Simulation summary

| Formula | Case | Method | Remark | Initial-state Zn 1s core-level binding energy shift relative to the Zn average in the defect-free film [eV] | Initial-state ΔBE(Zn 1s) vs. the same atom without the defect [eV] |
|---|---|---|---|---|---|
| amorphous indium gallium zinc oxide with an atomic ratio of In:Ga:Zn = 3:2:1 | Zn atom (bonded to 4 O; 3.76 Å from the defect) at interstitial H (charge -1; as H on metal; nearest metals In at 1.8 Å, In at 1.9 Å, Zn at 3.0 Å, In at 3.2 Å and Ga at 3.2 Å) | r2SCAN | not checked against measurements; a learned potential made the glass; usually not the lowest form at this charge; includes a lasting rearrangement of the glass; without the cell's charged background, about 0.2 eV higher per unit of positive charge; with the core hole its sign may differ | 0.23 | -0.14 |
| amorphous indium gallium zinc oxide with an atomic ratio of In:Ga:Zn = 1:3:6 | Zn atom (bonded to 4 O; 3.85 Å from the defect) at an O vacancy (charge 0; the missing O was bonded to 1 Ga and 3 Zn; nearest metals Zn at 1.5 Å, Ga at 1.6 Å, Zn at 2.0 Å, Zn at 2.7 Å and Zn at 3.5 Å) | r2SCAN | not checked against measurements; a learned potential made the glass; with the core hole its sign may differ | 0.19 | 0.26 |
| amorphous ternary oxide containing gallium and zinc in a mole ratio of 1 to 5 | Zn atom (bonded to 4 O; 3.51 Å from the defect) at an O vacancy (charge +2; the missing O was bonded to 1 Ga and 2 Zn; nearest metals Zn at 1.8 Å, Zn at 1.8 Å, Ga at 2.9 Å, Zn at 3.1 Å and Zn at 3.5 Å) | r2SCAN | not checked against measurements; a learned potential made the glass; without the cell's charged background, about 0.2 eV higher per unit of positive charge; with the core hole its sign may differ | -0.40 | 0.01 |
| amorphous In-Ga-Zn oxide (In:Ga:Zn = 2:3:1) | Zn atom (bonded to 4 O; 3.94 Å from the defect) at an O vacancy holding one H (charge +1; as H on metal; the missing O was bonded to 3 In and 1 Ga; nearest metals In at 2.3 Å, In at 2.4 Å, Ga at 2.4 Å, In at 2.5 Å and Ga at 2.8 Å) | r2SCAN | not checked against measurements; a learned potential made the glass; without the cell's charged background, about 0.2 eV higher per unit of positive charge; with the core hole its sign may differ | 0.26 | 0.04 |
| amorphous Ga-Zn oxide (Ga:Zn = 1:2) | Zn atom (bonded to 5 O; 3.54 Å from the defect) at an O vacancy holding one H (charge -1; as H on metal; the missing O was bonded to 1 Ga and 2 Zn; nearest metals Zn at 1.3 Å, Zn at 2.0 Å, Ga at 2.7 Å, Ga at 3.2 Å and Ga at 3.4 Å) | r2SCAN | not checked against measurements; a learned potential made the glass; metals trap two of the electrons, and in HSE06 such forms are almost never as stable as charge +1; without the cell's charged background, about 0.2 eV higher per unit of positive charge; with the core hole its sign may differ | -0.13 | 0.00 |
| amorphous In-Ga-Zn oxide (In:Ga:Zn = 1:4:1) | Zn atom (bonded to 4 O; 2.70 Å from the defect) at interstitial H (charge -1; as a hydroxyl; nearest metals Zn at 2.7 Å, In at 2.7 Å, In at 3.1 Å, Zn at 3.2 Å and Ga at 3.3 Å) | r2SCAN | not checked against measurements; a learned potential made the glass; metals trap two of the electrons, and in HSE06 such forms are almost never as stable as charge +1; without the cell's charged background, about 0.2 eV higher per unit of positive charge; with the core hole its sign may differ | 0.09 | -0.04 |
| amorphous indium gallium zinc oxide with an atomic ratio of In:Ga:Zn = 3:1:1 | Zn atom (bonded to 4 O; 3.93 Å from the defect) at an O vacancy (charge 0; the missing O was bonded to 2 In and 2 Zn; nearest metals Zn at 1.6 Å, Zn at 1.8 Å, In at 1.8 Å, In at 2.5 Å and Zn at 3.7 Å) | r2SCAN | not checked against measurements; a learned potential made the glass; with the core hole its sign may differ | 0.05 | 0.12 |
| amorphous indium gallium zinc oxide with an atomic ratio of In:Ga:Zn = 1:1:2 | Zn atom (bonded to 4 O; 2.59 Å from the defect) at interstitial H (charge -1; as a hydroxyl; nearest metals Zn at 2.4 Å, Zn at 2.5 Å, Zn at 2.6 Å, Zn at 2.7 Å and In at 2.8 Å) | r2SCAN | not checked against measurements; a learned potential made the glass; it may ionize in a larger cell; metals trap two of the electrons, and in HSE06 such forms are almost never as stable as charge +1; without the cell's charged background, about 0.2 eV higher per unit of positive charge; with the core hole its sign may differ | 0.24 | 0.06 |